Crystal	Symmetry	observed	Method	Remark	ΔE_f [eV/atom]
MoSiC2	R3m, no. 160	-	revTPSS	doubtful: it includes the strain energy of another functional's geometry	0.25
B2NP	P-6m2, no. 187	-	r²SCAN+rVV10	-	0.07
Ba2FeSnO6	P4/mmm	-	LDA	doubtful: it includes the strain energy of another functional's geometry	-2.57
intermetallic MnFeCo3Ni3	P-4m2, no. 115	-	PBEsol	-	-0.01
strontium lanthanum tantalum oxide (Sr2LaTaO6)	R-3, no. 148	-	AM05	doubtful: it includes the strain energy of another functional's geometry	-3.06
rhombohedral Bi2Te3	R-3m	formation enthalpy = -77.4 kJ/mol (298 K)	PBEsol	-	0.00
indium gallium aluminum phosphide (InGa3Al2P6)	P3m1, no. 156	-	WC	-	-0.40
CGeSi4	P3m1	-	PBE	-	0.35